We ran optB88-vdW//r2SCAN+rVV10 on the reaction C5H9O2* + H2O → tBuCOOH + OH* at a full inhibitor layer of pivalic acid (bound by tBuCOOH + OH* → C5H9O2* + H2O; 2.8 per nm²) on amorphous SiO₂ with 4.1 OH/nm² (slab cell with a surface area of 1.45 nm²) (remark: r2SCAN+rVV10 missed its lab check on layers' densities and losses; one patch of a glass that a learned potential made; the slab has a lower form) and found that its adsorbed-product state energy with respect to the isolated reactants is -0.33 eV, its ΔE, separated reactants → separated products is 0.49 eV and its desorption energy of the gaseous by-product is 0.82 eV.

We ran DD-PBE0 on HSE06 geometries on a C-on-O substitution in magnesium oxide (charge +3, spin 1/2, about Cs symmetry, nucleus: C with 2 O at 1.43 Å and 4 Mg at 1.97 to 2.40 Å, part of the defect and with the most spin) (remark: this charge is never the stable one) and found that its isotropic HFCC for ¹³C is 128 MHz, its b(¹³C) (where A∥ = a + 2b) is 77.2 MHz and its site spin magnetisation (Voronoi-cell integration) is 0.632 electrons.

When the dissociation of adsorbed H₂O to adsorbed OH and H on Ru(101̄5) with 1.8 preadsorbed acetylacetonate ligands per nm² (1.69 nm² cell, acac: acetylacetonate) is calculated with harmonic transition-state theory on RPBE//rev-vdW-DF2 (remark: the barrier may be far too high, as the path may not begin at the reactant's lowest pose), the log10(k_1/s⁻¹), forward step, T = 200 °C is 4.1, the log10(k_1/s⁻¹), forward step, T = 300 °C is 5.8, the log10(k_1/s⁻¹), forward step, T = 400 °C is 7.0 and the log₁₀(k_−1/s⁻¹), reverse step, per site with θ = 1 for each reacting adsorbate, T = 300 °C is -0.4.

We ran DFT-r2SCAN on an O atom (bonded to 1 In, 1 Ga and 2 Zn; 2.87 Å from the defect) at interstitial H (charge +1; as a hydroxyl; nearest metals In at 2.5 Å, Zn at 2.6 Å, Zn at 2.8 Å, Ga at 2.9 Å and Zn at 3.2 Å) in InGaZnO₄ (amorphous, low density, 5.53 g/cm³) (remark: such values missed their lab check; a learned potential made the glass) and found that its C_Q (e²qQ/h) of ¹⁷O is 1.87 MHz and its asymmetry parameter of the nuclear quadrupole interaction is 0.66.

When an unsupported 6-cation-layer (111) slab cleaved from ferroelectric o-ZrO₂ (Pca21) (polar axis ∥ c, adsorbate-free) is calculated with r2SCAN+rVV10 (remark: not checked against measurements), the average nearest-neighbour bond length in cation plane 1 starting from the polarisation's positive face is 2.112 angstrom, the average nearest-neighbour bond length in cation plane 2 starting from the polarisation's positive face is 2.139 angstrom, the average nearest-neighbour bond length in cation plane 3 starting from the polarisation's positive face is 2.141 angstrom, the average nearest-neighbour bond length in cation plane 4 starting from the polarisation's positive face is 2.138 angstrom, the average nearest-neighbour bond length in cation plane 5 starting from the polarisation's positive face is 2.140 angstrom and the average nearest-neighbour bond length in cation plane 6 starting from the polarisation's positive face is 2.122 angstrom.

When Si–Ge bond cleavage in Si(GeH₃)(OH)₂-GeH₃ (a cluster model of SiGe) by NH₃ in aqueous solution (extra explicit waters: 3, etchant: 1 M, mechanism: associative) is calculated with ωB97M-V/SMD//B3LYP-D4 (remark: this method missed its lab check; ωB97M-V's barriers for Ge and SiGe are far above those from measured etch rates), the largest free energy barrier at 25 °C measured from the reactants or any preceding minimum is 74.4 kJ mol⁻¹, the decadic logarithm of the Eyring–Polanyi rate per bond in s⁻¹ at 25 °C with etchant at 1 mol dm⁻³ is -0.2 and the Eyring log(k_2/M⁻¹ s⁻¹) per bond at 25 °C and infinite dilution is -0.2.

We ran DFT-r2SCAN on Ti_Ga at the ISF on the (111) plane in gallium nitride (F4̄3m) (defect charge of +1) and found that its QTAIM charge of Ti in the site adjacent to the fault plane is 2.05 e, its distance between titanium and its closest atom, for Ti on the site nearest the fault plane is 1.923 angstrom, its Bader charge of Ti far from the fault is 2.04 e and its nearest-neighbor distance of Ti far from the fault is 1.926 angstrom.

We ran RPBE at r2SCAN's lattice on a Ge-on-Si substitution paired with the H interstitial in β-silicon nitride (charge +1, C1 symmetry, local vibrational mode: the 3rd highest of 4, a bend or wag of H across its bond to N) and found that its mode frequency (harmonic) is 1331 cm-1.